r2SCAN+U gives monoclinic Ho₂NiB₄O₁₀ (P2₁/c, monoclinic) (at 600 kelvin) a phonon thermal conductivity in the a direction inside one 100 nm grain of 3.5 W/m·K, a κ_L ∥ b (within one 100 nm grain) of 3.6 W/m·K and a lattice thermal conductivity κ_L of an individual 100 nm crystallite along the c axis of 4.6 W/m·K.